We ran r²SCAN on wurtzite Zn₀.₆₇Mg₀.₃₃O with lanthanum substituted on 8.33% of cation sites and a compensating cation-vacancy concentration of 4.17% of cation sites (stress-free, one quasi-random Zn26Mg16La4O48 cell) (remark: not checked against measurements) and found that its static permittivity perpendicular to c (at fixed strain) is 10.88 and its static permittivity along c (at fixed strain) is 11.97.

When wurtzite AlN with La on 33.3% of the cation sites ((0001) film at -2% biaxial strain, one quasi-random Al32La16N48 cell) is calculated with PBEsol (remark: not checked against measurements), the static permittivity perpendicular to c (at fixed strain) is 16.66 and the static permittivity along c (at fixed strain) is 18.51.

We ran r²SCAN on wz-AlN with a cation-site Er concentration of 16.7% (stress-free, one quasi-random Al40Er8N48 cell) and found that its static permittivity perpendicular to c (at fixed strain) is 8.90 and its static permittivity along c (at fixed strain) is 11.05.

We ran r²SCAN on w-ZnO with 2.08% S on the anion sublattice (stress-free, Zn48O47S cell) (remark: not checked against measurements) and found that its static permittivity perpendicular to c (at fixed strain) is 8.88 and its static permittivity along c (at fixed strain) is 9.74.

When wurtzite Al₀.₇₅Sc₀.₂₅N with hafnium substituted on 6.25% of cation sites and a compensating cation-vacancy concentration of 2.08% of cation sites ((0001) film at -3% biaxial strain, one quasi-random Al32Sc12Hf3N48 cell) is calculated with r²SCAN (remark: not checked against measurements), the static permittivity perpendicular to c (at fixed strain) is 9.28 and the static permittivity along c (at fixed strain) is 13.07.

When wz-AlN with a cation-site Sc concentration of 27.1% ((0001) film at -1% biaxial strain, one quasi-random Al35Sc13N48 cell) is calculated with r²SCAN (remark: not checked against measurements), the static permittivity perpendicular to c (at fixed strain) is 9.06 and the static permittivity along c (at fixed strain) is 11.52.

We ran LDA on wurtzite GaN with Ca on 8.33% of the cation sites and Ti on 8.33% of the cation sites ((0001) film at -2% biaxial strain, one quasi-random Ga40Ca4Ti4N48 cell) (remark: not checked against measurements) and found that its static permittivity perpendicular to c (at fixed strain) is 10.55 and its static permittivity along c (at fixed strain) is 13.18.

We ran HSE06 on wurtzite AlN with Sr on 25% of the cation sites and Ti on 25% of the cation sites (stress-free, one quasi-random Al24Sr12Ti12N48 cell) and found that its static permittivity perpendicular to c (at fixed strain) is 11.83 and its static permittivity along c (at fixed strain) is 14.56.

When Al₀.₇₅Sc₀.₂₅N (wurtzite), Mg content 4.17% and Zr content 4.17% of cation sites (stress-free, one quasi-random Al32Sc12Zr2Mg2N48 cell) is calculated with r²SCAN, the static permittivity perpendicular to c (at fixed strain) is 9.46 and the static permittivity along c (at fixed strain) is 12.85.

When wurtzite AlN with Ga on 12.5% of the cation sites and La on 12.5% of the cation sites (stress-free, one quasi-random Al36Ga6La6N48 cell) is calculated with r²SCAN, the static permittivity perpendicular to c (at fixed strain) is 10.82 and the static permittivity along c (at fixed strain) is 12.74.

When wurtzite GaN with Lu on 33.3% of the cation sites ((0001) film at -1% biaxial strain, one quasi-random Ga32Lu16N48 cell) is calculated with PBEsol (remark: not checked against measurements), the static permittivity perpendicular to c (at fixed strain) is 10.84 and the static permittivity along c (at fixed strain) is 12.99.

We ran r²SCAN on GaN (wurtzite), Mg content 8.33% and Ge content 8.33% of cation sites (stress-free, one quasi-random Ga40Mg4Ge4N48 cell) (remark: not checked against measurements) and found that its static permittivity perpendicular to c (at fixed strain) is 9.68 and its static permittivity along c (at fixed strain) is 10.75.

We ran PBEsol on wurtzite Al0.75Sc0.25N with B on 8.33% of the cation sites ((0001) film at -2% biaxial strain, one quasi-random Al32Sc12B4N48 cell) (remark: not checked against measurements) and found that its static permittivity perpendicular to c (at fixed strain) is 10.54 and its static permittivity along c (at fixed strain) is 12.12.

We ran PBEsol on wurtzite GaN with Y on 33.3% of the cation sites ((0001) film at +2% biaxial strain, one quasi-random Ga32Y16N48 cell) (remark: not checked against measurements) and found that its static permittivity perpendicular to c (at fixed strain) is 12.79 and its static permittivity along c (at fixed strain) is 17.56.

We ran LDA on wz-GaN with a cation-site B concentration of 25% (stress-free, one quasi-random Ga36B12N48 cell) (remark: not checked against measurements) and found that its static permittivity perpendicular to c (at fixed strain) is 9.89 and its static permittivity along c (at fixed strain) is 12.17.

We ran HSE06 on wurtzite Al0.75Sc0.25N with As on 4.17% of the anion sites (stress-free, one quasi-random Al36Sc12N46As2 cell) and found that its static permittivity perpendicular to c (at fixed strain) is 9.60 and its static permittivity along c (at fixed strain) is 12.50.

We ran PBEsol on AlN (wurtzite), Be content 12.5% and Sn content 12.5% of cation sites (stress-free, one quasi-random Al36Be6Sn6N48 cell) and found that its static permittivity perpendicular to c (at fixed strain) is 9.64 and its static permittivity along c (at fixed strain) is 11.40.

When GaN (wurtzite), Ca content 25% and Ta content 12.5% of cation sites (stress-free, one quasi-random Ga30Ca12Ta6N48 cell) is calculated with r²SCAN (remark: not checked against measurements), the static permittivity perpendicular to c (at fixed strain) is 12.04 and the static permittivity along c (at fixed strain) is 14.83.

When AlN (wurtzite), Ca content 33.3% and V content 16.7% of cation sites (stress-free, one quasi-random Al24Ca16V8N48 cell) is calculated with r²SCAN, the static permittivity perpendicular to c (at fixed strain) is 14.06 and the static permittivity along c (at fixed strain) is 14.37.

We ran LDA on wurtzite Zn₀.₆₇Mg₀.₃₃O with substitutional Li on 8.33% of cations, charge-compensated by O vacancies on 4.17% of the O sublattice (stress-free, one quasi-random Zn28Mg16Li4O46 cell) (remark: not checked against measurements) and found that its static permittivity perpendicular to c (at fixed strain) is 7.34 and its static permittivity along c (at fixed strain) is 8.31.

We ran LDA on wurtzite AlN with La on 8.33% of the cation sites (stress-free, one quasi-random Al44La4N48 cell) and found that its static permittivity perpendicular to c (at fixed strain) is 9.85 and its static permittivity along c (at fixed strain) is 11.85.

We ran HSE06 on wurtzite GaN with Ca on 12.5% of the cation sites and Sn on 12.5% of the cation sites (stress-free, one quasi-random Ga36Ca6Sn6N48 cell) (remark: not checked against measurements) and found that its static permittivity perpendicular to c (at fixed strain) is 10.27 and its static permittivity along c (at fixed strain) is 11.41.

When wurtzite GaN with B on 16.7% of the cation sites ((0001) film at +1% biaxial strain, one quasi-random Ga40B8N48 cell) is calculated with r2SCAN+rVV10 (remark: not checked against measurements; linear only in small fields), the static permittivity perpendicular to c (at fixed strain) is 10.67 and the static permittivity along c (at fixed strain) is 13.85.

When wurtzite AlN with Be on 8.33% of the cation sites and Si on 8.33% of the cation sites (stress-free, one quasi-random Al40Be4Si4N48 cell) is calculated with PBEsol, the static permittivity perpendicular to c (at fixed strain) is 8.64 and the static permittivity along c (at fixed strain) is 10.37.

When wurtzite Al0.75Sc0.25N with Ca on 2.08% of the cation sites and Hf on 2.08% of the cation sites (stress-free, one quasi-random Al34Sc12HfCaN48 cell) is calculated with LDA, the static permittivity perpendicular to c (at fixed strain) is 9.63 and the static permittivity along c (at fixed strain) is 12.99.

When wz-AlN with a cation-site La concentration of 8.33% ((0001) film at -1% biaxial strain, one quasi-random Al44La4N48 cell) is calculated with r²SCAN (remark: not checked against measurements), the static permittivity perpendicular to c (at fixed strain) is 9.30 and the static permittivity along c (at fixed strain) is 11.18.

We ran r²SCAN on wurtzite Al₀.₇₅Sc₀.₂₅N with 4.17% Si on the cation sublattice and 4.17% C on the anion sublattice (stress-free, one quasi-random Al34Sc12Si2C2N46 cell) and found that its static permittivity perpendicular to c (at fixed strain) is 9.29 and its static permittivity along c (at fixed strain) is 12.52.

When wurtzite Al₀.₇₅Sc₀.₂₅N with silicon substituted on 6.25% of cation sites and a compensating cation-vacancy concentration of 2.08% of cation sites ((0001) film at +3% biaxial strain, one quasi-random Al32Sc12Si3N48 cell) is calculated with LDA (remark: not checked against measurements), the static permittivity perpendicular to c (at fixed strain) is 10.08 and the static permittivity along c (at fixed strain) is 17.17.

We ran r²SCAN on wurtzite GaN with compensating vacancies on 2.08% of the cation sites and compensating vacancies on 2.08% of the N sites (stress-free, Ga47N47 cell) and found that its static permittivity perpendicular to c (at fixed strain) is 9.82 and its static permittivity along c (at fixed strain) is 11.02.

When wz-AlN with a cation-site Y concentration of 16.7% ((0001) film at -3% biaxial strain, one quasi-random Al40Y8N48 cell) is calculated with LDA (remark: not checked against measurements), the static permittivity perpendicular to c (at fixed strain) is 9.36 and the static permittivity along c (at fixed strain) is 10.95.

When wurtzite AlN with 4.17% Mg on the cation sublattice and 4.17% O on the anion sublattice (stress-free, one quasi-random Al46Mg2N46O2 cell) is calculated with r2SCAN+rVV10, the static permittivity perpendicular to c (at fixed strain) is 7.70 and the static permittivity along c (at fixed strain) is 9.20.

When wz-ZnO with a cation-site Mg concentration of 4.17% (stress-free, one quasi-random Zn46Mg2O48 cell) is calculated with PBEsol (remark: not checked against measurements), the static permittivity perpendicular to c (at fixed strain) is 9.68 and the static permittivity along c (at fixed strain) is 10.55.